First-principles data

Task: estimate the rSCAN result for AlAsGaN (space group P3m1).
Answer: electronic density of states near the Fermi level (within about 0.2 eV) 0.093 states/eV per atom